DFT results

PBE+D3(BJ) run on W2S3Se (P3m1), -2.4% biaxial strain in the (0001) plane finished: static dielectric constant = 12.2
GGA-PBEsol run on AlTaC2 (P63mc, hexagonal) (remark: doubtful) finished: static dielectric constant = 21.3
PBE+D3(BJ) run on CrO3 (Ama2, orthorhombic), -0.75% [001] uniaxial strain finished: static dielectric constant = 6.6
GGA-PBEsol run on ordered ZnS0.5Se0.5 (P3m1, trigonal), +3% isotropic strain within the (0001) plane finished: static dielectric constant = 10.1
GGA-PBE run on ordered AlP0.25As0.75 (Amm2, orthorhombic) finished: static dielectric constant = 11.3
GGA-PBE run on SnF2 (P41212, tetragonal), +1% isotropic strain within the (110) plane finished: static dielectric constant = 13.6
GGA-PBEsol run on NaLiZrMoO6 (R3, rhombohedral), in the NaLiTiMoO6 lattice finished: static dielectric constant = 43.0
LDA run on Pb2ZrTiO4S2 (I4mm) finished: static dielectric constant = 34.9
GGA-PBE run on AlSb (remark: doubtful) finished: static dielectric constant = 13.4 [experiment: static permittivity 11 (300 K)]
LDA run on KRbSn2O3 (R-3m, rhombohedral), -0.8% isotropic strain within the (0001) plane (remark: doubtful) finished: static dielectric constant = 12.4
GGA-PBE run on wurtzite SnC, +1.5% equibiaxial strain in (0001), other strain components zero (remark: doubtful) finished: static dielectric constant = 15.2
PBE+D3(BJ) run on Janus SnSSe (P3m1, trigonal) (remark: doubtful) finished: static dielectric constant = 18.3
GGA-PBEsol run on ordered In0.5Al0.5P (P-4m2, tetragonal), -1% isotropic strain within the (001) plane finished: static dielectric constant = 12.0
GGA-PBE run on InGaCdO4 (R3m) (remark: doubtful) finished: static dielectric constant = 12.5
r²SCAN run on Ba2ZrSnO6 (Fm-3m, cubic), [001]–[110] shear strain: +1.2% finished: static dielectric constant = 24.3
r²SCAN run on GaAgO2 (P63/mmc, hexagonal), in the ScAgO2 lattice finished: static dielectric constant = 13.8